Calculated properties

We ran rev-vdW-DF2 on BCl adsorbed on Mo(110) precovered with 23.2 B per nm² (1.12 nm² cell) and found that its net Bader charge on the adsorbate is 0.25 e, its work function change on adsorption is 0.06 eV and its highest harmonic wavenumber of the adsorbate is 753 cm-1.
When H2 on C2H5/Ru(0001) at a precoverage of 3.9 C2H5/nm² (supercell area of 1.02 nm²) is calculated with rev-vdW-DF2 (remark: an adsorbed state may be short-lived), the net Bader charge on the adsorbate is -0.09 e, the work function change on adsorption is -0.07 eV and the highest harmonic wavenumber of the adsorbate is 2162 cm-1.
When SiMe3(OMe) adsorbed on amorphous SiO2 with 4.1 Si-CH3 per nm² (not dissociated, surface concentration 0.69E14 cm-2) is calculated with r2SCAN+rVV10 (remark: one small patch, and a learned potential made the glass), the net Bader charge on the adsorbate is 0.02 e and the vacuum level shift on adsorption is 0.02 eV.
We ran rev-vdW-DF2 on CH3CH2OH on the (111) surface of rhodium precovered with 6.0 chlorine atoms per nm² (supercell area of 1.01 nm²) and found that its net Bader charge on the adsorbate is 0.10 e, its work function change on adsorption is -0.60 eV and its highest harmonic wavenumber of the adsorbate is 3467 cm-1.
We ran r2SCAN+rVV10 on H2 adsorbed on Si(100)-(2×1), with one F on each dimer atom (coverage 0.85 per nm², intact) and found that its net Bader charge on the adsorbate is 0.01 e and its vacuum level shift on adsorption is -0.03 eV.
When TaI5 adsorbed on hydroxylated α-Al2O3(0001), with 15.3 bridging OH per nm² (coverage 0.73 per nm², intact) is calculated with r2SCAN+rVV10 (remark: a bond of the surface opens), the net Bader charge on the adsorbate is -0.28 e and the vacuum level shift on adsorption is 2.68 eV.
We ran r2SCAN+rVV10 on SF6 adsorbed on bare bixbyite Y2O3(111) (coverage 0.52 per nm², intact) (remark: at best metastable, as a reacted form is lower in r2SCAN+rVV10) and found that its net Bader charge on the adsorbate is -0.05 e and its vacuum level shift on adsorption is -0.26 eV.
When CH2CHCH2 adsorbed on Ir(111) is calculated with rev-vdW-DF2, the net Bader charge on the adsorbate is -0.02 e, the work function change on adsorption (one adsorbate per 1.03 nm²) is -0.79 eV and the highest harmonic wavenumber of the adsorbate is 3077 cm-1.
When NMe3 adsorbed on TiN(111), with a full layer of O in the places of the next N (not dissociated, surface concentration 1.08E14 cm-2) is calculated with r2SCAN+rVV10 (remark: an idealized termination; a bond of the surface opens), the net Bader charge on the adsorbate is 0.20 e and the work function change on adsorption is -2.26 eV.
When Sn(NMe2)4 adsorbed on hydroxylated monoclinic HfO2(-111), with 2.3 terminal OH, 2.3 bridging OH and 2.3 H2O per nm² (not dissociated, surface concentration 0.76E14 cm-2) is calculated with r2SCAN+rVV10 (remark: at best metastable, as a reacted form is lower in r2SCAN+rVV10; a bond of the surface opens), the net Bader charge on the adsorbate is 0.11 e and the vacuum level shift on adsorption is -0.57 eV.
When bis(hexafluoroacetylacetonato)copper adsorbed on bare Cu(111) (not dissociated, surface concentration 0.67E14 cm-2) is calculated with r2SCAN+rVV10 (remark: partly dissociated, with a bond stretched by over 18%), the net Bader charge on the adsorbate is -1.02 e, the work function change on adsorption is 0.09 eV and the magnitude of the adsorbate's Hirshfeld spin moment is 0.00 μB.
We ran rev-vdW-DF2 on adsorbed cyclic CH(Si)CHCHCHCH on the NiSi(111) surface exposing both Ni and Si and found that its net Bader charge on the adsorbate is -1.01 e, its work function change on adsorption (one adsorbate per 1.16 nm²) is -0.51 eV and its highest harmonic wavenumber of the adsorbate is 3105 cm-1.
When WCl5 adsorbed on chlorinated rutile TiO2(110) with 2.6 terminal and 2.6 bridging Cl per nm² (not dissociated, surface concentration 0.87E14 cm-2) is calculated with r2SCAN+rVV10 (remark: the gap nearly closes, so it's sensitive to the cell and method), the net Bader charge on the adsorbate is -0.01 e, the vacuum level shift on adsorption is 0.17 eV and the magnitude of the adsorbate's Hirshfeld spin moment is 0.94 μB.